Calculated properties

Crystal; System; Functional; Remark; Result
amorphous SiO2 slab bearing 4.1 OH per square nanometer of surface; band of the antisymmetric C-H stretch of CH3 bonded to C (2 modes per cell) at the reacting site after the step (O)2Hf(NEtMe)2* + H2O → (O)2Hf(NEtMe)(OH)* + HNEtMe (earlier: Hf(NEtMe)4 binds at O-H and loses NEtMe as HNEtMe, then the grafted group loses NEtMe as HNEtMe to another O-H), simulation cell of 1.5 nm²; DFT (PBEsol); "not checked against measurements; one small patch, and a learned potential made the glass; the product may have lower forms"; infrared intensity (per cell, field normal to the surface) 4.9 km/mol
otherwise H-covered Si(111); band of the antisymmetric Si-H stretch of SiH3 bonded to Si (one mode per cell) at the reacting site after the step Si2H6(g) → Si2H5* + H* (at two neighbouring top atoms (bare Si and bare Si)), 1.2 nm² cell; rev-vdW-DF2; "not checked against measurements; the product may have lower forms"; infrared intensity (per cell, field normal to the surface) 1.3 km/mol
Ge(111), with one H on each top Ge atom; band of the bend of GeH bonded to three Ge (8 modes per cell) at the reacting site after the step Ge-H* + Hf(NMe2)4 → Ge-Hf(NMe2)3* + HNMe2, 1.2 nm² cell; r2SCAN+rVV10; "not checked against measurements; the product may have lower forms"; infrared intensity (per cell, field normal to the surface) 0.1 km/mol
(0001) surface of β-Si3N4 bearing 6.0 NH2 and 6.0 NH per square nanometer; band of the scissor of NH2 bonded to Hf and Si (2 modes per cell) at the reacting site after the step N-H* + N-HfCl3* → (N)2HfCl2* + HCl (earlier: HfCl4 binds at N-H and loses Cl as HCl), simulation cell of 1.5 nm²; rev-vdW-DF2; "not checked against measurements; the product may have lower forms"; infrared intensity (per cell, field normal to the surface) 38 km/mol
Ir(111) with no preadsorbed species; "band of the symmetric Ir-C stretch of C bonded to three Ir and O (mixed with the skeletal bend at Ir bonded to C and 9 Ir; skeletal bend at Ir bonded to C, Co and 9 Ir; one mode per cell) at the reacting site after the step CoCp(CO)2 → Co(C5H5)(CO)* + CO*, simulation cell of 1.0 nm²"; DFT (PBEsol); "not checked against measurements; the product may have lower forms"; infrared intensity (per cell, field normal to the surface) 0.1 km/mol
hydroxylated (0001) surface of α-Al2O3 at a bridging OH coverage of 15.3 nm⁻²; "band of the O-H stretch of hydrogen-bonded OH bonded to two Al (the lower in wavenumber of 2 such; one mode per cell) at the reacting site before the step O-SiMe3* + AlMe3 → O-AlMe2* + SiMe4 (earlier: SiMe3(NMe2) binds at O-H and loses NMe2 as HNMe2), simulation cell of 1.4 nm²"; r2SCAN+rVV10; not checked against measurements; infrared intensity (per cell, field normal to the surface) 0.1 km/mol
amorphous InGaZnO4 slab bearing 6.9 OH per square nanometer of surface; band of the Ga-O stretch of O bonded to Ga and Si (one mode per cell) at the reacting site after the step O-SiH3* + H2O → O-SiH2(OH)* + H2 (earlier: SiH3(NiPr2) binds at O-H and loses NiPr2 as HNiPr2), simulation cell of 1.2 nm²; DFT (PBEsol); "not checked against measurements; one small patch, and a learned potential made the glass; the product may have lower forms"; infrared intensity (per cell, field normal to the surface) 1.3 km/mol
Ru(0001) with no preadsorbed species; "band of the C-C stretch of CH3 bonded to C (mixed with the rock of CH3 bonded to C; the highest in wavenumber of 4 such; 2 modes per cell) at the reacting site after the step SiH3(NiPr2) → SiH3* + NiPr2*, simulation cell of 1.0 nm²"; r2SCAN+rVV10; "not checked against measurements; the product may have lower forms"; infrared intensity (per cell, field normal to the surface) 2.4 km/mol
Mo(110) with no preadsorbed species; "band of the rock of CH3 bonded to C (mixed with the C-C stretch of CH3 bonded to C; the highest in wavenumber of 8 such; 2 modes per cell) at the reacting site after the step SiH3(NiPr2) → SiH3* + NiPr2*, simulation cell of 1.1 nm²"; rev-vdW-DF2; "not checked against measurements; the product may have lower forms"; infrared intensity (per cell, field normal to the surface) 5.8 km/mol
amine-functionalized monoclinic HfO2(001) (3.8 bridging NH2 per nm², 3.8 bridging OH per nm²); band of the N-H stretch of NH bonded to three Hf (one mode per cell) at the reacting site after the step N-H* + HfCl4 → N-HfCl3* + HCl, simulation cell of 1.1 nm²; DFT (PBEsol); "not checked against measurements; the product may have lower forms; rough, from few k-points"; infrared intensity (per cell, summed over both in-plane directions) 35 km/mol